EtSH adsorbed on fluorinated α-Al2O3(0001), with 15.3 bridging F per nm² (coverage 0.73 per nm², intact) was studied in r2SCAN+rVV10, where its shortest nonbonded distance from adsorbate H to surface F equals 2.53 Å.